formula & symmetry & functional & result \\
\hline
ScAlN$_{2}$ & Pna2$_{1}$ & r2SCAN+rVV10 & calculated E$_{gap}$ 3.39 eV \\
MgCu$_{2}$Si$_{2}$(112) surface & I4/mmm & DFT (PBEsol) & work function 4.65 eV \\